First-principles data

| Crystal | Method | Remark | Result |
|---|---|---|---|
| phosphorene/MoSeTe vdW heterojunction | r2SCAN+rVV10 with HSE06 band edges | this method failed a lab check: barrier for holes | barrier height for holes going from MoSeTe to phosphorene 0.327 eV |
| MoSeTe/CdI₂ vdW heterojunction | r2SCAN+rVV10 with HSE06 band edges | this method failed a lab check: barrier for holes | barrier height for holes going from CdI₂ to MoSeTe -1.686 eV |